With r2SCAN, we obtain for an O atom (bonded to 1 In, 1 Ga and 2 Zn; 2.70 Å from the defect) at an O vacancy holding one H (charge -1; as H on metal; the missing O was bonded to 2 In and 2 Zn; nearest metals Zn at 1.8 Å, In at 2.1 Å, Zn at 2.1 Å, In at 2.4 Å and Ga at 3.3 Å) in InGaZnO4 (amorphous, quench rate = 270 K/ps) (remark: such values missed their lab check; a learned potential made the glass; it may ionize in a larger cell; metals trap two of the electrons, and in HSE06 such forms are almost never as stable as charge +1) a ¹⁷O quadrupolar coupling constant C_Q of 4.70 MHz and an EFG tensor asymmetry of 0.53.

Calculations on an O atom (bonded to 4 In; 2.83 Å from the defect) at an O vacancy holding two H (charge +2; as one H on metal and a hydroxyl; the missing O was bonded to 4 In; nearest metals In at 1.9 Å, In at 2.2 Å, In at 2.3 Å, In at 2.5 Å and In at 3.7 Å) in a-In2O3 with HSE06 on r2SCAN geometries (remark: such values missed their lab check; a learned potential made the glass; the sign means little, as η is near 1) yield a ¹⁷O quadrupolar coupling constant C_Q of 2.89 MHz.

With r2SCAN, we obtain for an O atom (bonded to 4 In; 2.65 Å from the defect) at interstitial H (charge +1; as a hydroxyl; nearest metals In at 2.5 Å, In at 2.5 Å, In at 3.0 Å, In at 3.0 Å and In at 3.0 Å) in amorphous multicomponent oxide with In, Ga and Zn cations in a mole ratio of 5:1:3 (remark: such values missed their lab check; a learned potential made the glass) a ¹⁷O quadrupolar coupling constant C_Q of 3.01 MHz and an EFG tensor asymmetry of 0.56.

Calculations on an O atom (bonded to 1 In and 2 Zn; 3.85 Å from the defect) at an O vacancy (charge +2; the missing O was bonded to 2 In and 2 Zn; nearest metals In at 2.0 Å, Zn at 2.4 Å, In at 2.7 Å, Zn at 2.8 Å and In at 3.4 Å) in amorphous In-Ga-Zn oxide (In:Ga:Zn = 4:1:1) with r2SCAN (remark: such values missed their lab check; a learned potential made the glass; includes a lasting rearrangement of the glass) yield a ¹⁷O quadrupolar coupling constant C_Q of 4.54 MHz and an EFG tensor asymmetry of 0.45.

With HSE06 on r2SCAN geometries, we obtain for an O atom (bonded to 2 In, 1 Ga and 1 Zn; 3.84 Å from the defect) at an O vacancy holding one H (charge -1; as H on metal; the missing O was bonded to 3 Ga; nearest metals Ga at 1.6 Å, Ga at 1.8 Å, Ga at 2.1 Å, Ga at 3.4 Å and Ga at 3.6 Å) in amorphous multicomponent oxide with In, Ga and Zn cations in a mole ratio of 1:3:2 (remark: such values missed their lab check; a learned potential made the glass; metals trap two of the electrons, and in HSE06 such forms are almost never as stable as charge +1) a ¹⁷O quadrupolar coupling constant C_Q of -2.63 MHz.

With r2SCAN, we obtain for an O atom (bonded to 3 Ga; 2.82 Å from the defect) at an O vacancy (charge 0; the missing O was bonded to 3 Ga; nearest metals Ga at 1.5 Å, Ga at 1.7 Å, Ga at 2.0 Å, Ga at 2.8 Å and Ga at 3.1 Å) in a-Ga2O3 (remark: such values missed their lab check; a learned potential made the glass) a ¹⁷O quadrupolar coupling constant C_Q of 3.76 MHz and an EFG tensor asymmetry of 0.48.

Calculations on an O atom (bonded to 2 In and 1 Ga; 2.67 Å from the defect) at an O vacancy (charge +2; the missing O was bonded to 2 In, 1 Ga and 1 Zn; nearest metals Zn at 1.9 Å, Ga at 2.0 Å, In at 2.4 Å, In at 2.6 Å and Ga at 3.3 Å) in amorphous multicomponent oxide with In, Ga and Zn cations in a mole ratio of 2:1:2 with HSE06 on r2SCAN geometries (remark: such values missed their lab check; a learned potential made the glass) yield a ¹⁷O quadrupolar coupling constant C_Q of 7.13 MHz.

With r2SCAN with semicore states, we obtain for an O atom (bonded to 3 Ga at 1.83 to 2.04 Å) in non-crystalline Ga-Zn oxide of metal composition Ga:Zn = 2:1 (defect-free, quenched sample 1) (remark: such values missed their lab check; a learned potential made the glass) a ¹⁷O quadrupolar coupling constant C_Q of 5.59 MHz.